Relaxed structures from a DFT study of interstitial H near the interface of orthorhombic HfO2(100) on amorphous SiO2

They can include metastable forms and reference structures, such as a clean host or a free molecule. Learned potentials proposed many of the starting structures, and made any amorphous part.

A periodic cell (HHf100O348Si74, charge -1), relaxed in HSE06:
523
Lattice="11.312 11.2991 0 -11.2096 11.2991 0 0 0 25.829" pbc="T T T"
O -1.614 7.96 0.041
O -1.563 19.259 0.006
O -0.035 21.513 0.033
O 2.878 6.019 0.148
O -0.09 10.196 0.059
O -4.82 12.486 0.111
O -6.33 7.612 0.211
O 4.932 7.653 0.219
O 6.778 12.359 0.163
O 2.916 17.291 0.164
O 0.354 6.762 0.329
O -4.04 8.816 0.307
O 7.242 8.84 0.259
O 9.332 13.207 0.297
O 0.38 18.045 0.323
O -8.807 10.918 0.383
O 2.449 10.912 0.394
O -1.931 13.219 0.392
O 4.908 15.418 0.427
O -6.31 15.51 0.381
Hf -8.801 13.13 0.949
Hf 2.44 13.123 0.945
Hf -2.159 15.349 0.895
Hf 1.112 16.238 0.948
Hf -2.178 4.11 0.961
Hf 1.113 4.967 0.983
Hf -7.684 9.303 1.086
Hf 3.549 9.288 1.089
Hf -4.411 10.783 1.113
Hf -0.008 8.553 1.218
Hf 0.057 19.861 1.179
Hf 4.614 5.889 1.306
Hf 6.814 10.664 1.274
Hf -5.303 14.142 1.301
Hf 4.668 17.152 1.277
Hf -3.071 7.367 1.425
Hf -0.808 11.872 1.442
Hf 10.485 11.904 1.432
Hf 5.931 14.074 1.364
Hf -3.005 18.667 1.4
O 8.769 10.711 1.752
O 4.267 12.887 1.784
O -7 12.962 1.815
O -0.389 3.698 1.856
O -4.71 6.148 1.869
O 1.864 8.42 1.902
O -2.526 10.662 1.88
O -0.352 15.005 1.853
O -4.661 17.525 1.893
O 1.917 19.73 1.893
O 0.954 1.083 2.447
O 2.005 3.381 2.448
O 5.301 10.043 2.398
O -5.865 10.066 2.353
O 0.979 12.38 2.445
O 7.723 14.605 2.426
O -3.542 14.662 2.442
O 2.066 14.686 2.429
O -1.311 19.212 2.548
O -2.406 5.572 2.588
O 3.148 5.557 2.622
O -7.096 7.895 2.638
O -1.367 7.886 2.577
O -2.357 16.913 2.577
O 4.154 7.859 2.653
O -0.261 10.163 2.695
O -4.708 12.343 2.682
O 6.51 12.299 2.73
O 3.289 16.868 2.673
O -0.198 21.487 2.665
O 0.783 17.421 2.942
O 0.706 6.127 2.954
O 7.483 8.668 2.972
O -8.206 10.675 3.002
O 3.011 10.676 3.029
O 5.346 15.268 3.042
O -5.936 15.381 3.014
O -1.486 1.615 3.113
O -3.751 8.506 3.078
O -1.436 12.912 3.132
Hf 0.261 2.832 3.612
Hf -4.236 5.091 3.644
Hf 2.411 7.29 3.615
Hf -6.57 11.82 3.553
Hf 4.635 11.801 3.595
Hf 0.302 14.131 3.597
Hf -4.165 16.406 3.632
Hf 2.481 18.596 3.599
Hf -2.043 9.647 3.723
Hf 9.253 9.662 3.698
Hf -5.612 8.568 3.94
Hf 3.426 4.049 3.99
Hf -1.005 6.276 4.025
Hf 5.641 8.552 3.958
Hf -9.972 10.827 3.959
Hf 1.252 10.83 3.98
Hf -3.288 13.113 4.007
Hf 7.974 13.102 4.015
Hf 3.471 15.35 4.012
Hf -0.94 17.573 3.998
O -0.952 4.218 4.531
O -5.467 6.49 4.48
O 5.817 6.514 4.497
O 1.256 8.746 4.515
O 8.082 11.056 4.531
O -7.702 13.255 4.462
O 3.539 13.257 4.464
O -0.904 15.521 4.522
O 1.316 20.049 4.498
O -3.193 11.06 4.554
O 0.525 1.272 5.008
O -6.203 10.325 5
O 5.054 10.313 5.013
O 0.565 12.579 5.019
O -1.672 19.374 5.037
O 2.754 5.794 5.1
O -1.72 8.059 5.078
O 7.329 14.85 5.056
O -3.936 14.863 5.054
O 2.792 17.103 5.113
O 1.677 3.528 5.215
O -2.829 5.798 5.208
O 3.929 8.05 5.246
O -7.327 8.052 5.234
O 1.724 14.832 5.211
O -2.765 17.107 5.205
O -0.523 21.634 5.239
O -0.587 10.332 5.259
O -5.052 12.602 5.29
O 6.216 12.591 5.312
O 0.187 6.507 5.728
O -4.344 8.796 5.702
O 6.931 8.795 5.676
O -8.799 11.037 5.709
O 2.46 11.043 5.719
O -6.553 15.547 5.717
O 4.706 15.544 5.72
O 0.226 17.811 5.721
O -2.082 13.325 5.762
O 9.189 13.32 5.751
Hf -8.901 13.083 6.248
Hf 0.131 19.893 6.242
Hf -2.19 4.067 6.279
Hf 4.56 6.316 6.258
Hf 0.073 8.593 6.258
Hf 6.831 10.848 6.262
Hf -4.436 10.857 6.261
Hf 2.344 13.088 6.26
Hf -2.139 15.371 6.275
Hf 4.609 17.621 6.252
Hf 1.364 5.105 6.643
Hf -3.177 7.398 6.585
Hf -7.613 9.636 6.587
Hf 3.638 9.636 6.599
Hf -0.893 11.924 6.596
Hf 10.383 11.922 6.587
Hf -5.373 14.17 6.641
Hf 5.886 14.164 6.649
Hf 1.41 16.411 6.64
Hf -3.12 18.696 6.575
O -4.863 6.201 7.109
O 1.914 8.524 7.138
O -4.809 17.509 7.112
O 1.969 19.82 7.124
O -0.361 3.959 7.167
O -2.625 10.789 7.176
O 8.645 10.791 7.162
O -7.093 13.036 7.182
O 4.163 13.035 7.182
O -0.312 15.26 7.165
O 0.833 1.134 7.573
O -1.397 7.929 7.642
O -5.869 10.204 7.637
O 5.394 10.203 7.634
O 0.875 12.432 7.579
O -1.345 19.231 7.623
O 3.144 5.642 7.676
O -3.602 14.728 7.705
O 7.66 14.723 7.705
O 3.196 16.938 7.676
O -2.513 5.662 7.82
O -6.994 7.943 7.835
O 4.264 7.943 7.843
O -0.264 10.171 7.804
O -2.463 16.965 7.816
O -0.207 21.47 7.792
O 1.988 3.376 7.914
O -4.71 12.455 7.942
O 6.551 12.452 7.948
O 2.036 14.673 7.908
O 0.77 6.235 8.341
O -3.757 8.523 8.337
O 7.503 8.532 8.324
O 0.82 17.539 8.335
O -1.517 1.737 8.414
O -8.189 10.778 8.356
O 3.071 10.777 8.366
O -1.47 13.037 8.421
O -5.97 15.243 8.414
O 5.293 15.236 8.416
Hf 9.197 9.698 8.849
Hf 2.551 18.697 8.848
Hf 0.186 2.868 8.919
Hf -4.339 5.195 8.885
Hf 2.498 7.397 8.856
Hf -2.067 9.697 8.86
Hf -6.488 11.935 8.926
Hf 4.774 11.935 8.928
Hf 0.235 14.167 8.919
Hf -4.288 16.496 8.885
Hf -10.037 10.781 9.122
Hf 1.221 10.777 9.13
Hf -1.087 6.394 9.166
Hf -1.037 17.693 9.159
Hf 3.417 4.02 9.327
Hf -5.58 8.67 9.27
Hf 5.683 8.669 9.27
Hf -3.31 13.216 9.325
Hf 7.955 13.213 9.323
Hf 3.466 15.32 9.322
O 1.265 20.029 9.64
O -5.582 6.575 9.674
O 5.678 6.576 9.677
O 1.211 8.727 9.651
O -0.98 4.326 9.816
O -0.932 15.628 9.811
O 8.249 11.215 9.944
O -3.014 11.217 9.953
O -7.688 13.249 9.971
O 3.574 13.25 9.972
O 0.635 1.215 10.083
O 0.69 12.515 10.083
O 2.725 5.811 10.238
O -1.697 8.134 10.223
O -6.116 10.432 10.226
O 5.151 10.432 10.224
O 2.776 17.112 10.233
O -1.645 19.434 10.21
O -0.592 10.338 10.336
O -0.539 21.637 10.325
O -2.879 5.949 10.373
O -3.936 15 10.387
O 7.327 14.998 10.386
O -2.829 17.25 10.37
O -7.389 8.167 10.508
O 3.872 8.168 10.518
O 1.601 3.527 10.603
O -5.048 12.75 10.593
O 6.215 12.749 10.593
O 1.651 14.828 10.593
O -4.29 8.92 10.95
O 6.974 8.919 10.946
O 0.005 6.539 11.002
O -6.574 15.59 11.036
O 4.687 15.589 11.031
O 0.055 17.84 10.994
O -2.152 2.199 11.131
O -9 10.813 11.093
O 2.259 10.811 11.1
O -2.103 13.501 11.134
Hf 4.446 6.382 11.417
Hf 0.123 8.633 11.418
Hf 4.498 17.679 11.411
Hf 0.178 19.932 11.407
Hf -2.25 4.258 11.467
Hf -9.045 12.847 11.482
Hf 2.218 12.846 11.481
Hf -2.2 15.559 11.465
Hf -4.553 10.926 11.639
Hf 6.711 10.925 11.637
Hf -1.273 11.706 11.649
Hf 9.996 11.706 11.642
Hf 1.232 5.249 11.831
Hf -3.057 7.532 11.816
Hf 1.285 16.552 11.821
Hf -3.004 18.833 11.813
O -4.898 6.334 12.136
Hf -5.319 14.339 12.077
Hf 5.944 14.338 12.071
O -4.846 17.638 12.137
O 1.812 8.213 12.287
Hf -7.921 9.467 12.272
Hf 3.336 9.468 12.287
O 1.867 19.509 12.273
O -0.447 3.977 12.496
O -0.392 15.279 12.484
O 0.283 1.478 12.585
O -2.829 11.049 12.57
O 8.439 11.046 12.561
O 0.333 12.776 12.582
O 3.006 5.793 12.807
O 3.06 17.087 12.801
O -1.395 8.157 12.864
O -0.307 10.289 12.906
O -7.751 12.301 12.932
O 3.515 12.296 12.929
O -1.341 19.46 12.855
O -0.244 21.586 12.896
O -2.501 5.784 12.956
O -6.099 10.355 13.044
O 5.166 10.354 13.046
O -2.448 17.084 12.953
O -6.655 7.713 13.135
O 4.607 7.714 13.144
O -5.136 12.56 13.095
O 6.131 12.559 13.093
O 1.891 3.272 13.243
O 1.949 14.568 13.223
O -3.756 15.089 13.194
O 7.505 15.086 13.194
Si 0.28 2.862 13.392
Si 0.337 14.165 13.379
Si -5.176 7.199 13.545
Si 6.088 7.203 13.547
O -3.987 8.236 13.527
O 7.278 8.24 13.525
O -6.678 14.707 13.557
O 4.587 14.702 13.553
Si -6.434 11.808 13.744
Si 4.833 11.809 13.742
O 0.856 17.128 13.744
O 0.803 5.831 13.754
Si -0.954 9.259 13.992
Si -0.893 20.559 13.983
Si -3.464 5.135 14.11
O -8.537 9.839 14.149
Si -3.41 16.437 14.109
O 2.722 9.842 14.165
Si 2.278 6.109 14.295
Si 3.212 14.793 14.346
Si 2.332 17.402 14.287
Si 3.161 3.499 14.357
O -4.801 5.979 14.589
O -4.744 17.283 14.59
O -0.273 2.668 14.847
O 0.315 8.712 14.813
O -0.2 13.984 14.84
O 0.373 20.003 14.801
O 2.892 4.875 15.15
O -2.084 9.597 15.099
O 9.193 9.61 15.093
O 2.939 16.166 15.142
Si 1.946 20.202 15.146
O 2.538 7.421 15.175
Si 1.887 8.91 15.162
O 2.598 18.714 15.162
O -2.58 4.979 15.45
O -6.461 11.968 15.372
O 4.806 11.973 15.37
O -8.366 13.639 15.448
O 2.889 13.63 15.431
O -2.523 16.279 15.446
O -10.836 11.595 15.967
O 0.431 11.604 15.963
Si -0.251 1.759 16.18
Si -0.177 13.075 16.171
Si -7.123 13.119 16.334
Si 4.129 13.119 16.326
O -1.781 7.351 16.418
O -1.743 18.658 16.409
O -6.178 14.445 16.49
O 5.059 14.456 16.489
Si -2.081 8.94 16.594
O -1.73 12.884 16.564
O 9.509 12.856 16.582
Si -2.02 20.25 16.587
Si -1.887 5.768 16.691
O 1.802 9.519 16.683
Si -1.831 17.073 16.685
O 1.87 20.81 16.666
O -0.494 5.016 17.036
O -0.433 16.329 17.027
Si 0.567 10.462 17.128
Si 0.639 21.749 17.125
O 0.525 2.628 17.298
O 0.603 13.946 17.285
O -3.746 14.382 17.271
O 7.493 14.384 17.253
O -3.505 9.143 17.393
O 7.763 9.184 17.377
O -0.843 9.666 17.366
O -0.771 20.952 17.366
Si -5.204 14.891 17.698
Si 6.038 14.897 17.694
O -7.54 12.696 17.847
O 3.708 12.686 17.836
Si -2.549 13.477 17.817
Si 8.679 13.475 17.817
Si -0.242 3.808 18.098
O -2.678 5.569 18.068
Si -0.167 15.122 18.087
O -5.155 16.469 18.079
O 6.099 16.47 18.097
O -2.617 16.872 18.064
O -10.329 11.267 18.483
O 0.875 11.294 18.486
O -3.171 12.25 18.642
O -1.601 3.102 18.662
O 8.026 12.28 18.668
O -1.517 14.406 18.661
Si 7.037 8.933 18.835
Si -4.211 8.911 18.864
Si -3.921 17.124 18.94
Si -3.972 5.809 18.963
O -5.676 14.076 19.007
O 5.564 14.075 18.996
O 5.425 9.08 19.134
O 7.26 7.396 19.204
O -5.822 9.058 19.163
O 0.624 4.307 19.335
O -3.985 7.376 19.261
Si -6.969 13.163 19.311
Si 4.271 13.162 19.299
O 0.714 15.633 19.311
O 1.242 6.874 19.663
O 1.317 18.202 19.672
O -3.483 9.937 19.875
O 7.76 9.943 19.869
Si 8.457 11.39 19.939
Si 0.375 22.233 19.942
O 0.513 9.335 20.032
Si 0.309 10.917 19.952
O 10.034 11.258 19.958
Si -2.808 11.396 19.959
O -1.232 11.26 20.077
O -6.501 11.86 20.111
O 4.749 11.87 20.112
O 0.578 20.659 20.092
O 3.302 13.967 20.336
Si 1.209 16.735 20.348
O -3.843 5.055 20.376
Si 1.116 5.419 20.363
O -8.193 8.725 20.402
O 3.051 8.705 20.366
O -7.926 13.974 20.354
O -3.793 16.412 20.369
Si 1.517 8.21 20.538
Si -6.586 8.793 20.593
Si 4.656 8.793 20.558
Si 1.588 19.525 20.568
O 2.576 5.084 20.919
O 2.682 16.403 20.884
O 1.051 11.71 21.126
O -10.268 11.778 21.126
O -3.301 12.216 21.225
O 5.111 15.61 21.198
O -6.178 15.721 21.164
O -6.081 7.442 21.334
O 5.179 7.456 21.307
O 8.052 12.172 21.266
Si 3.543 3.913 21.405
Si 3.588 15.191 21.396
Si -4.669 15.96 21.643
O 0.238 16.806 21.644
O 0.139 5.522 21.652
O -6.205 9.931 21.682
O 5.024 9.925 21.659
Si -6.533 11.502 21.696
Si 4.724 11.496 21.69
Si 6.612 15.9 21.662
O 1.041 7.932 22.063
O 1.116 19.22 22.088
O -4.035 14.598 22.169
O 7.284 14.554 22.221
O -7.976 11.746 22.314
O 3.309 11.768 22.354
Si -4.004 13.017 22.408
Si 7.294 12.963 22.412
Si -9.539 11.98 22.538
O -5.498 12.405 22.533
O 5.801 12.364 22.519
Si 1.731 11.945 22.553
O -4.787 5.749 22.799
Si 0.432 6.62 22.816
O -4.731 17.1 22.793
Si 0.5 17.9 22.818
Si -5.806 7.009 22.873
Si 5.446 7.048 22.856
O 3.366 3.663 23.001
O 3.369 14.953 22.987
O 1.377 2.153 23.141
O 1.405 13.414 23.143
O 4.067 6.719 23.61
O -10.027 10.893 23.646
O 4.126 17.983 23.631
O -0.916 6.761 23.684
O -5.069 8.179 23.735
O 6.153 8.242 23.716
O 1.247 10.858 23.662
O -3.128 12.809 23.724
O -0.862 18.042 23.661
O 1.608 6.224 23.829
O 8.133 12.71 23.773
O 1.662 17.5 23.845
Si 2.507 2.852 24.118
Si 2.53 14.131 24.109
Si 2.815 6.962 24.639
Si 2.868 18.242 24.654
O -7.914 13.028 24.939
O 3.343 13.03 24.938
O 2.648 8.484 25.148
Si -5.385 8.643 25.233
Si 5.866 8.683 25.226
Si 1.144 11.043 25.247
Si -10.108 11.064 25.233
Si -1.08 17.708 25.249
O 2.694 19.764 25.157
Si -1.111 6.423 25.273
Si -3.312 12.923 25.316
Si 7.959 13.214 25.271
O 1.885 3.576 25.491
O -0.615 4.783 25.526
H -3.008 11.322 25.463
O 1.902 14.856 25.472
O -0.583 16.066 25.49
O -6.075 10.063 25.569
O 5.203 10.105 25.624
O 7.462 14.707 25.629
O -3.752 14.561 25.653
O 0.584 1.225 25.756
O -2.656 5.874 25.816
O 0.627 12.505 25.76
O -2.626 17.17 25.793
